- hydroxylated low-cristobalite SiO₂(101) with 4.9 non-geminal silanols per nm², etch step (*NH)2(*O)SiF + CH3F(g) → (*NH)(*O)SiF2 + *NH(CH3) (CH3F breaking the Si-N back bond; NH in place of two of the site's O neighbours), surface unit cell of 1.63 nm²: r2SCAN+rVV10 new Si–F bond length in the product 1.61 Å, new N–C bond length in the product 1.47 Å
- Si(100)-(2×1), with one H on each dimer atom, etch step (*O)2(*SiH)SiF + HF(g) + H2O(g) → (*O)2SiF2 + *SiH2 + H2O(g) (HF breaking the Si-Si dimer bond, with H2O as the proton's relay; O inserted in two of its back bonds), 1.18 nm² cell: r2SCAN+rVV10 new Si–F bond length in the product 1.57 Å, new Si–H bond length in the product 1.49 Å
- amorphous Si₃N₄ with NH₂ and NH surface densities of 4.3 and 4.3 nm⁻², etch step (*N)2SiF2 + HF(g) → (*N)SiF3 + *NH (HF breaking the Si-N back bond, with a neighbouring group of the surface as the proton's relay; once the site has reacted with 1 HF; the site also has a dative bond to *NH), at the Si that starts bonded to F at 1.64, F at 1.68, N at 1.86, N at 1.96 and N at 1.97 Å, whose 1.86 Å bond breaks, 1.16 nm² cell: r2SCAN+rVV10 (remark: its edge-sharing tetrahedra may be unusually reactive; one patch of a glass that a learned potential made; one site of one small amorphous model; other bonds change too; the surface is metastable, as it has a lower form) new Si-F bond length in the product 1.58 Å, length of the new N-H bond in the product (shorter of two) 1.02 Å, length of the new N-H bond in the product (longer of two) 1.02 Å
- amorphous HfO₂ with 6.7 × 10¹⁴ F atoms/cm², reaction SiMe3(NMe2) → SiMe3* + NMe2* (SiMe3(NMe2) = (dimethylamino)trimethylsilane), 1.19 nm² surface unit cell: r2SCAN+rVV10 (remark: one patch of a glass that a learned potential made; the slab has a lower form) Si–F bond length of the newly formed bond in the product 1.67 Å, N–Hf bond length of the newly formed bond in the product 2.19 Å